First-principles data

Task: estimate the r2SCAN+rVV10 result for Si₂H₆/α-cristobalite SiO₂(101) with 4.9 Si–CH₃ nm⁻² (molecularly adsorbed at 0.61 per nm²).
Answer: shortest nonbonded distance from adsorbate Si to surface H 2.98 Å, largest change in Si-Si bond length on adsorption 0.004 Å and largest change in Si-H bond length on adsorption 0.002 Å

Q: What does r2SCAN-D4//ωB97X-D3(BJ) give for electron-impact ion-pair formation from gas-phase CH₂CHO giving rearranged CHCHO⁺ and H⁻ (parent molecule: vinoxy radical) (remark: not checked against measurements)?
A: The thermochemical threshold energy at 0 K is 10.36 eV.

Task: estimate the HSE06 on r2SCAN geometries result for an O atom (bonded to 1 In, 1 Ga and 1 Zn; 2.48 Å from the defect) at an O vacancy holding one H (charge -1; as H on metal; the missing O was bonded to 1 In, 1 Ga and 2 Zn; nearest metals Ga at 1.9 Å, Zn at 2.0 Å, In at 2.2 Å, Zn at 2.7 Å and Ga at 3.5 Å) in amorphous InGaZnO4 of low density (5.53 g/cm³) (remark: such values missed their lab check; a learned potential made the glass; it may ionize in a larger cell; metals trap two of the electrons, and in HSE06 such forms are almost never as stable as charge +1).
Answer: quadrupole coupling C_Q of ¹⁷O -4.00 MHz

Task: estimate the a collision-limit estimate on ωB97M-V//PBE0-D3(BJ) result for the gas-phase reaction Ga(CF3)Cl2 → Ga(CF3)Cl + Cl (remark: not checked against measurements).
Answer: log10 of an upper bound on the high-pressure rate constant in s⁻¹ (200 °C) -28.5, log10 of an upper bound on the high-pressure rate constant in s⁻¹ (300 °C) -20.6 and log10 of an upper bound on the high-pressure rate constant in s⁻¹ (400 °C) -15.0